Computed values

| Crystal | Case | Theory | Remark | s-orbital spin population in the atom's PAW sphere [electrons] | p component of the local spin magnetization in the PAW sphere [electrons] |
|---|---|---|---|---|---|
| underdense amorphous InGaZnO$_{4}$ of density 5.53 g/cm³ | O atom (neighbours Zn at 1.95 Å (which has 4 O), In at 2.08 Å (5 O), In at 2.08 Å (5 O); 3.44 Å from the defect) at an O vacancy holding one H (charge 0; as H on metal; the missing O was bonded to 3 In and 1 Ga; nearest metals In at 1.9 Å, Zn at 2.1 Å, In at 2.3 Å, Ga at 3.0 Å and Ga at 3.5 Å) | r2SCAN | a learned potential made the glass; this form is never the stable one in HSE06 | 0.006 | 0.052 |